First-principles data

the reaction RuH2(PF3)3* → RuH2(PF3)2* + PF3* on Al-terminated RuAl(100)
functional: rev-vdW-DF2
remark: this method missed its lab check
activation energy from the adsorbed reactant: 0.38 eV